HgPbS₂ (P4̄m2, No. 115) (at 1.5 GPa) was studied in AM05, where its calculated direct band gap equals 1.011 eV.
ScAu5 (P-62m) was studied in DFT-PBEsol, where its V/N equals 17.3 Å^3/atom.
Within DFT-PBEsol, TaNbPt2 (C2/m) is found to have a V/N of 15.9 Å^3/atom.
Within DFT (r2SCAN), BeHg₃S₄ (I4̄2m, No. 121) (remark: without LO-TO splitting) is found to have a highest phonon wavenumber at q = 0 (without LO–TO splitting) of 490 1/cm.
NiAgAl (Cmcm, No. 63) (lattice fixed to that of NiCuAl) was studied in DFT (r2SCAN), where its electronic DOS in a window of about ±0.2 eV centered on the Fermi energy equals 0.246 states/eV per atom.
B2PSb (Pmc21) was studied in DFT (r2SCAN), where its formation enthalpy equals 0.02 eV per atom.
Within hybrid DFT (HSE06), MgIrZn2 (I4/mmm) is found to have an electronic DOS in a window of about ±0.2 eV centered on the Fermi energy of 0.294 states/eV per atom, a mean magnitude of the group velocity on the Fermi surface of 8.038 10⁵ m/s, a VRH shear modulus G of 51.96 GPa, an E_VRH of 137.5 GPa, an elastic stiffness constant C11 of 153.4 GPa and an elastic stiffness constant C12 of 120.5 GPa.
KLiSe (P4/nmm, No. 129) (at 4.5 GPa) was studied in PET-OMat-S+D3(BJ) (machine-learned potential), where its directionally averaged lattice thermal conductivity κL at 300 K equals 8.178 W m⁻¹ K⁻¹, its lattice thermal conductivity perpendicular to the c axis at 300 K equals 9.882 W m⁻¹ K⁻¹, its c-axis phonon thermal conductivity κph at T = 300 K equals 4.770 W m⁻¹ K⁻¹ and its isotopically pure lattice thermal conductivity κ_pure at 300 K, averaged over x, y and z equals 8.967 W m⁻¹ K⁻¹.